First-principles data

| crystal | space group | case | functional | valence band maximum below the vacuum level [eV] |
|---|---|---|---|---|
| rhombohedral F$_6$RaW(11$\bar{2}$0) | R$\bar{3}$m | t$_{film}$ = 3.8 Å | r²SCAN+SOC | 3.41 |
| rhombohedral KPF$_6$ (potassium hexafluorophosphate) | R$\bar{3}$ | (11$\bar{2}$0) surface, t$_{film}$ = 3.7 Å | HSE06 | 10.62 |